DFT results

Compound & Space group & System & Method & Result & experiment \\
\hline
Pt$_{3}$Pd$_{3}$GeSi$_{2}$ & P31m & neutral silicon antisite on the palladium site, cell size N$_{atoms}$ = 27 & r2SCAN & N(E) within ~0.4 eV of E$_{F}$ 0.282 states/eV per atom & - \\
Hf$_{6}$ZrN$_{7}$ & C2/m & - & SevenNet-l3i5 (machine-learned potential) & G$_{Hill}$ 119.6 GPa; Young's modulus (Voigt–Reuss–Hill average) 311.0 GPa; VRH Poisson's ratio 0.300 & - \\
LiCuS & P4$_{2}$/mmc & - & PBEsol & C$_{13}$ 55.87 GPa; C$_{33}$ 122.0 GPa; C$_{44}$ 44.54 GPa & - \\
rock-salt TiC & Fm-3m & (110) surface, 19.9 Å film & vdW-DF & work function φ 3.77 eV & work function 3.7 eV ((110) face) \\
Cu$_{6}$ZnBi & P-6m2 & - & PBEsol & average volume per atom 13.6 Å³ per atom & - \\
LiCl (lithium chloride) & - & slab cut parallel to the (10-10) plane, thickness ≈ 14 Å, I substituted for the outermost Cl & HSE06@PBE & calculated band gap E$_{g}$ 4.34 eV & - \\
Fe$_{2}$PtNi & Pmmm & - & PET-OMat-S (machine-learned potential) & B$_{0}$ 177 GPa & - \\
GeSiO$_{4}$ & Cmmm & nitrogen-on-oxygen substitution (next to 2 Ge and 1 Si), 1 out of 16 & LDA & total spin moment per cell 1 μB; largest on-site spin moment 0.735 μB & - \\